{"formula": "low-cristobalite SiO2 (101) facet terminated by single silanols at 4.9/nm²", "case": "C atom (in C9H17HfN2O3; bonded to H and 2 C; C-C 1.34 to 1.48 Å) of the adsorbed product of the step O-Hf(C5H5)(NMe2)2* + O3 → O-Hf(NMe2)2(C5H5O3)* (earlier: HfCp(NMe2)3 binds at O-H and loses NMe2 as HNMe2), at a coverage of 0.61/nm²", "xc": "HSE06 ΔSCF on r2SCAN+rVV10 geometries", "remark": "not checked against measurements; the product may have lower forms", "shift in carbon 1s binding energy from that of carbon bonded to H, 2 C and Hf in gaseous cyclopentadienyltris(dimethylamido)hafnium [eV]": 0.11}